Crystal	Space group	Method	Density [g/cm³]	Mean distance to the nearest neighbour [Å]	Lattice constant a [Å]	Lattice constant b [Å]	Lattice constant c [Å]	Mean distance from the Ge site to its 6 nearest neighbours [Å]
Ge3Se2Te	#71	PBEsol	6.079	2.800	4.015	5.697	12.03	2.842